Simulation summary

r2SCAN meta-GGA run on amorphous InGaZnO4 (cooled at 3 K/ps), Ga atom (bonded to 4 O; 2.43 Å from the defect) at interstitial H (charge -1; as a hydroxyl; nearest metals Ga at 2.4 Å, In at 2.5 Å, Zn at 2.6 Å, In at 2.6 Å and Ga at 3.5 Å) (remark: such values missed their lab check; a learned potential made the glass; metals trap two of the electrons, and in HSE06 such forms are almost never as stable as charge +1; includes a lasting rearrangement of the glass) finished: quadrupole coupling C_Q of ⁷¹Ga = -24.9 MHz, field-gradient asymmetry η = 0.84